Computed values

Crystal & Space group & Case & Method & Theoretical band gap [eV] & measured \\
\hline
(11$\bar{2}$0) Cs$_{4}$RhCuC$_{4}$ surface & P$\bar{3}$m1, no. 164 & 11.2 Å thick layer & DFT (PBEsol) & 0.9 & - \\
Au & Fm-3m & (311) surface, 8.6 Å film & r²SCAN+D4 & 0.0 & bulk Au (Fm-3m): band gap 0 eV (a metal, no gap) \\
RuAl & - & slab model of the (110) surface, roughly 11 Å in thickness, outermost Al sites occupied by Si & r²SCAN+SOC & 0.0 & - \\
cubic BaCl2 & Fm-3m & (110) surface, 15.5 Å film & HSEsol & 6.0 & - \\